{"compound": "Pt2Si", "space_group": "No. 139", "system": "isolated Ga solute atom", "method": "r2SCAN meta-GGA", "remark": "it replaces Si", "heat of solution at saturation [eV]": -0.02, "change of volume [Å³ per solute atom]": 2.7}
{"compound": "Ca2RuO4", "space_group": "No. 14", "system": "isolated Sr solute atom", "method": "r2SCAN meta-GGA", "remark": "it replaces Ca", "heat of solution at saturation [eV]": 0.19, "change of volume [Å³ per solute atom]": 4.1}
{"compound": "monoclinic Nb6C5", "system": "dilute Ti_Nb defect", "method": "r2SCAN meta-GGA", "heat of solution at saturation [eV]": -0.28, "change of volume [Å³ per solute atom]": -1.6}
{"compound": "ZrFe4P2", "space_group": "No. 136", "system": "isolated Si solute atom", "method": "r2SCAN meta-GGA", "remark": "it replaces P", "heat of solution at saturation [eV]": 0.48, "change of volume [Å³ per solute atom]": 2.2}